[hybrid DFT (HSE06)] Ag2 Bi1 In3 in #42: near-Fermi-level density of states (DOS, window half-width ≈ 0.2 eV) = 0.385 states/eV per atom
[DFT-PBEsol] WB, (100) film, about 10 Å thick: near-Fermi-level density of states (DOS, window half-width ≈ 0.2 eV) = 0.443 states/eV per atom
[r2SCAN+D3(BJ)-ATM] C1 N3 Nb2 Zr2 (11-20) surface in #160, thickness t = 4.8 Å: near-Fermi-level density of states (DOS, window half-width ≈ 0.2 eV) = 0.456 states/eV per atom
[r2SCAN+D3(BJ)-ATM] Ag2 Ga1 In1 Y4 (11-20) surface in #166, thickness t = 10.2 Å: near-Fermi-level density of states (DOS, window half-width ≈ 0.2 eV) = 0.679 states/eV per atom
[hybrid DFT (HSE06)] MgNi2Si2, (100) film, about 11 Å thick (on the ordered crystal's own axes), with Cd for the outermost Mg: near-Fermi-level density of states (DOS, window half-width ≈ 0.2 eV) = 0.317 states/eV per atom
[HSEsol] Au1 Te4 Y5 (001) surface in #87, thickness t = 12.1 Å (remark: doubtful): near-Fermi-level density of states (DOS, window half-width ≈ 0.2 eV) = 0.410 states/eV per atom
[DFT (r2SCAN)] In1 Pt2 Ti2 in #127: near-Fermi-level density of states (DOS, window half-width ≈ 0.2 eV) = 0.571 states/eV per atom
[HSE03] Co1 Ge3 La1 (100) surface in #107, thickness t = 8.6 Å: near-Fermi-level density of states (DOS, window half-width ≈ 0.2 eV) = 0.470 states/eV per atom
[DFT (r2SCAN)] Pt8Te in I4/mmm, (001) surface, 5.9 Å film: near-Fermi-level density of states (DOS, window half-width ≈ 0.2 eV) = 0.983 states/eV per atom
[HISS] C1 Mo2 (010) surface in #58, thickness t = 10.4 Å: near-Fermi-level density of states (DOS, window half-width ≈ 0.2 eV) = 0.453 states/eV per atom
[DFT (r2SCAN)] Mo1 Ta2 Ti6 in #147: near-Fermi-level density of states (DOS, window half-width ≈ 0.2 eV) = 0.995 states/eV per atom
[hybrid DFT (HSE06)] gamma′-Ni₃Al (311) surface in #221, thickness t = 5.3 Å: near-Fermi-level density of states (DOS, window half-width ≈ 0.2 eV) = 0.283 states/eV per atom, spin polarization near the Fermi level = 6.59 %, highest spin moment of any atom = 0.912 μB
[PBEsol+SOC] Ni1 Pd2 (001) surface in #139, thickness t = 16.3 Å: near-Fermi-level density of states (DOS, window half-width ≈ 0.2 eV) = 1.519 states/eV per atom, highest spin moment of any atom = 0.869 μB, largest magnitude of the atomic orbital moment μL = 0.087 μB
[DFT (r2SCAN)] Fe3 La1 Ta2 in #123: near-Fermi-level density of states (DOS, window half-width ≈ 0.2 eV) = 0.700 states/eV per atom
[hybrid DFT (HSE06)] Ag1 Al6 Ni1 Pt2 (11-20) surface in #156, thickness t = 8.4 Å: near-Fermi-level density of states (DOS, window half-width ≈ 0.2 eV) = 0.268 states/eV per atom
[DFT-PBEsol] Sr2Sc2Bi2S in I4/mmm, (100) surface, 12.2 Å film: near-Fermi-level density of states (DOS, window half-width ≈ 0.2 eV) = 0.965 states/eV per atom